DFT results

DFT-r2SCAN gives an O atom (bonded to 1 In and 3 Zn; 3.28 Å from the defect) at an O vacancy holding one H (charge -1; as H on metal; the missing O was bonded to 3 In; nearest metals In at 1.6 Å, In at 1.9 Å, In at 2.1 Å, Zn at 3.0 Å and Zn at 3.3 Å) in low-density amorphous structure of InGaZnO4 at 4.75 grams per cubic centimetre (remark: such values missed their lab check; a learned potential made the glass; it may ionize in a larger cell; metals trap two of the electrons, and in HSE06 such forms are almost never as stable as charge +1) a ¹⁷O quadrupolar coupling constant C_Q of 2.42 MHz and an asymmetry parameter of the nuclear quadrupole interaction of 0.34.